* AuCu3-type YSn3: DFT-LDA average DOS within approximately ±0.2 eV of the Fermi level 0.549 states/eV per atom, ⟨v_F⟩ 7.514 10⁵ m/s
* Pt2B (Pnnm), (010) surface, 11.2 Å film: r2SCAN meta-GGA (remark: doubtful) average DOS within approximately ±0.2 eV of the Fermi level 0.405 states/eV per atom
* BaAgF6 (R-3m): BLYP average DOS within approximately ±0.2 eV of the Fermi level 0.690 states/eV per atom, Voigt–Reuss–Hill shear modulus 12.62 GPa, Young's modulus (Voigt–Reuss–Hill average) 34.78 GPa, elastic constant C11 60.83 GPa, elastic constant C12 40.06 GPa, elastic constant C13 30.34 GPa
* CaCoMnGe2 (I-4m2), (100)-oriented surface, 7.9 Å film: GAM average DOS within approximately ±0.2 eV of the Fermi level 0.619 states/eV per atom, near-E_F spin polarization -6.28 %, max. atomic spin moment m_s 3.531 μ_B